Calculated properties

O vacancy near the amorphous SiO2/amorphous InGaZnO4 interface, distance from interface 1 into the amorphous InGaZnO4: 3.3 Å; HISS (remark: one site in one model; one charge is only metastable; the glass itself may hold the carrier; includes a wider rearrangement of the stack; a lower structure may be missing; the same calculation in HSE06 missed its lab check); transition level above valence band of amorphous InGaZnO4 (+2/+1): 3.78 eV